- InGaO2 (space group R-3m), (10-10) surface, 3.5 Å film: r2SCAN+D4 workfunction 5.3 eV
- Rh2Ta(001) surface (space group Cmcm), 5.8 Å thick film: PBEsol workfunction 4.8 eV
- BaPd2Au (space group R-3m), (11-20) surface, 6.9 Å film: r2SCAN+SOC workfunction 3.5 eV
- VTaGe(010) surface (space group Pnma), 6.8 Å thick film: HISS workfunction 4.2 eV
- AlV3Nb2(10-10) surface (space group P6_3/mmc), 8.4 Å thick film: r2SCAN workfunction 4.0 eV
- BaGeAs, (11-20) thin film, ~9 Å thick: r2SCAN workfunction 3.1 eV
- Al3Ni2Pd(101) surface (space group P4/mmm), 13.8 Å thick film: HSE06 workfunction 4.4 eV
- V2Ni3 (space group Cmcm), (001) surface, 4.1 Å film: PBEsol workfunction 4.8 eV